Calculated properties

Task: estimate the SG4 result for neutral antisite In on the Au sublattice (8-fold site) in In2Zn2Au4Ca3 [P-3m1, #164] (cell size N_atoms = 33).
Answer: density of states within about 0.4 eV of the Fermi level 0.478 states/eV per atom

Task: estimate the vdW-DF2 result for a Sn-for-Ga substitution in GaMn2Ta [P4/mmm, #123] (1 of 8 replaced) (remark: doubtful: the result may owe much to the strain of another method's geometry).
Answer: density of states within about 0.4 eV of the Fermi level 0.782 states/eV per atom, spin polarisation near the Fermi level -54.41 %, net spin moment of the cell 15.78 μB and largest spin moment on one atom 1.272 μB

Task: estimate the TM result for the neutral Zn vacancy in Ga4ZnIr [I4/mcm, #140] (cell size N_atoms = 24).
Answer: density of states within about 0.4 eV of the Fermi level 0.410 states/eV per atom

Task: estimate the TM result for ordered HfPt6Al0.5Ga0.5 [I4/mmm, #139].
Answer: density of states within about 0.4 eV of the Fermi level 0.474 states/eV per atom and energy of mixing from HfPt6Ga and HfPt6Al in the P4/mmm structure 0.562 meV/atom